Simulation summary

Compound, Symmetry, Functional, V/N [Å³/atom]
HfAsP, P4/nmm, SevenNet-l3i5 (machine-learned potential), 17.1
LaZn2In, Pmma, DFT (PBEsol), 21.5
La9Co2NiBi3, P-3m1, DFT (PBEsol), 29.2
Y4CuIn, P21/m, DFT (PBEsol), 25.8